Computed values

Hf2SSeTe2 (Pmm2); SCAN (remark: doubtful: it includes the strain energy of another functional's geometry); formation enthalpy: -1.1 eV/atom
Ni3Au4 (I4/mmm); DFT (PBEsol); formation enthalpy: 0.1 eV/atom
BeAl2P2 (P63/mmc); MACE-MPA-0 (machine-learned potential); formation enthalpy: -0.1 eV/atom
Ta5W4 (I4/mmm); DFT-LDA (remark: doubtful: it includes the strain energy of another functional's geometry); formation enthalpy: -0.1 eV/atom
ordered Cd0.6Hg0.4Se (Imm2); DFT (PBEsol); formation enthalpy: -0.4 eV/atom
La3FeIn (Pm-3m); hybrid DFT (HSE06) (remark: doubtful: it includes the strain energy of another functional's geometry); formation enthalpy: 0.1 eV/atom
ordered La4YSbSe0.5S1.5 (C2/m); r²SCAN+SOC (remark: doubtful: it includes the strain energy of another functional's geometry); formation enthalpy: -1.3 eV/atom
C18H10Cl2N2O4 (P21/c); r²SCAN+D3(BJ); formation enthalpy: -0.2 eV/atom